Simulation summary

Calculations on a two-dimensional structure of Br6 Re1 Tl2 (C2/m) (1-layer slab) with rVV10 (remark: not the ground state) yield an electron affinity of 4.94 eV.